DFT-LDA run on hexagonal-diamond germanium, -1% uniaxial strain along [1-100] finished: calculated band gap = 0.00 eV
DFT (PBEsol) run on ordered Ba3Mg0.5Zn0.5O4 (R32, No. 155) finished: calculated band gap = 2.05 eV
vdW-DF-cx run on Pd2GeSb (Pmc2_1, No. 26), on the lattice of Rh2GeSb finished: calculated band gap = 0.00 eV
TASK run on AuLiAs2 (C2/m, No. 12) finished: calculated band gap = 0.80 eV
r2SCAN0 run on YRhTe (F-43m) finished: calculated band gap = 1.73 eV
HSEsol run on Ga3N2As (P3m1), +1% biaxial strain in the (10-10) plane finished: calculated band gap = 0.00 eV
mBEEF run on Sr3Ra3S2O4 (P-1, No. 2) finished: calculated band gap = 2.89 eV
PBEsol+DMFT run on Ti3C2Ga MAX phase finished: calculated band gap = 0.00 eV
HSE06 hybrid DFT run on Ag2PdTi3 (P4/mmm, No. 123) finished: calculated band gap = 0.00 eV
DFT (PBEsol) run on Ag3Ti (P6_3/mmc, No. 194), +2% biaxial strain in the (0001) plane, other dimensions held finished: calculated band gap = 0.00 eV
HSE06 hybrid DFT run on ScAgGeS4 (I-4, No. 82) finished: calculated band gap = 2.69 eV
DFT-LDA run on Ca3Ag (P-6m2), on the lattice of Ca3Mg finished: calculated band gap = 0.00 eV
GW (G₀W₀@r2SCAN) run on CuLi4NBrCl (Imm2, No. 44), -1% biaxial strain in the (010) plane finished: calculated band gap = 2.02 eV
SOGGA11 run on ZnGeS2 (R3m, No. 160) finished: calculated band gap = 0.90 eV
DFT (PBEsol) run on ordered ZnSi0.75Ge0.25N2 (P1, No. 1) finished: calculated band gap = 3.05 eV
HSE06 hybrid DFT run on Zn2LaCaAs2 (P-3m1, No. 164) finished: calculated band gap = 0.00 eV